Simulation summary

BaPtSbGe2 [Fmm2, no. 42] by hybrid DFT (HSE06) -> computed band gap 0.00 eV
LiZr3 [Cmcm, no. 63] by DFT (PBEsol) -> lowest optical phonon at the zone centre (negative if imaginary) 46.30 cm⁻¹, electron-phonon coupling constant λ 0.851, electrons' mean free path at 300 K 1.704 nm
CuAuIn2 [P4/mmm], at 10 GPa by WC (remark: doubtful) -> mean Fermi velocity 9.781 10⁵ m/s
PtCu4 [I4/m, no. 87] by DFT (r2SCAN) -> lowest optical phonon at the zone centre (negative if imaginary) 132.0 cm⁻¹